First-principles data

At the transition-state theory on optB88-vdW//r2SCAN+rVV10 level, the reaction Ru(tmm)(CO)3 → Ru(tmm)(CO)2* + CO (Ru(tmm)(CO)3 = tricarbonyl(trimethylenemethane)ruthenium) at a full inhibitor layer of 1,3-diisopropylimidazol-2-ylidene (bound by IiPr + H* → C9H17N2*; 0.7 per nm²) on amorphous SiO2 with 4.1 OH per nm² (1.45 nm² cell, gas at 10 Pa) (remark: not checked against measurements; an unconfirmed saddle; one patch of a glass that a learned potential made; the slab has a lower form; with estimated vibrations) shows a log10 of the rate constant from the adsorbed state in s⁻¹ at 250 °C of -4.2. According to transition-state theory on HSE06-D3(BJ)//r2SCAN+rVV10, the reaction O-H* + MoO2Cl2 → O-MoO2Cl* + HCl at a full inhibitor layer of butanethiol (bound by BuSH + OH* → C4H9S* + H2O; 3.8 per nm²), less one molecule per cell, on monoclinic HfO2(-111) hydroxylated to 2.3 OH/nm² at terminal sites and 2.3 OH/nm² at bridging sites (1.31 nm² periodic slab, gas held at 10 Pa) (remark: not checked against measurements; from a constrained structure, not a true saddle; with estimated vibrations) has a lg(r_net / s⁻¹) per site, competing pathways excluded, T = 250 °C of -2.5, a lg(r_net / s⁻¹) per site, competing pathways excluded, T = 400 °C of 1.4 and a lg(r_net / s⁻¹) per site, competing pathways excluded, T = 550 °C of 3.1. At the optB88-vdW//r2SCAN+rVV10 level, the reaction [C6H6N]* + CCTBA → [C6H6N]Co2(CO)5(C6H10)* + CO (CCTBA = dicobalt hexacarbonyl tert-butylacetylene) at a full inhibitor layer of aniline (bound by aniline → C6H6N* + ½ H2; 4.5 per nm²) on bare TiN(100) (1.78 nm² cell) (remark: not checked against measurements; from a constrained structure, not a true saddle) shows an ETS relative to the separated reactants of 4.92 eV and a transition-state energy relative to the adsorbed state of 5.73 eV. At the transition-state theory on rev-vdW-DF2//r2SCAN+rVV10 level, the reaction Ru(acac)3 → Ru(acac)2* + acac* (Ru(acac)3 = tris(acetylacetonato)ruthenium) at a full inhibitor layer of bis(dimethylamino)dimethylsilane (bound by SiMe2(NMe2)2 → SiC6H17N2* + ½ H2; 1.9 per nm²) on Ru (0001), bare (1.57 nm² periodic slab, gas held at 10 Pa) (remark: not checked against measurements; a structure isn't fully relaxed; a surface atom is drawn up, over an unknown barrier; from a constrained structure, not a true saddle; the final products' energy is unknown; with estimated vibrations) shows a lg(r_net / s⁻¹) per site, competing pathways excluded, T = 150 °C of -63.1, a lg(r_net / s⁻¹) per site, competing pathways excluded, T = 250 °C of -52.4 and a lg(r_net / s⁻¹) per site, competing pathways excluded, T = 350 °C of -45.1. At the transition-state theory on r2SCAN+rVV10 level, the reaction [C6H5N]H* + Ru(EtCp)2 → [C6H5N]Ru(EtCp)* + EtCpH (Ru(EtCp)2 = bis(ethylcyclopentadienyl)ruthenium) at a full inhibitor layer of aniline (bound by aniline → C6H6N* + ½ H2; 2.7 per nm²) on W (110), bare (1.48 nm² periodic slab, gas held at 10 Pa) (remark: not checked against measurements; an upper limit; with estimated vibrations) shows a log10 A (s⁻¹), reaction from the adsorbed state, 250 °C of 12.6 and a log10 of the rate constant from the adsorbed state in s⁻¹ at 250 °C of -18.6.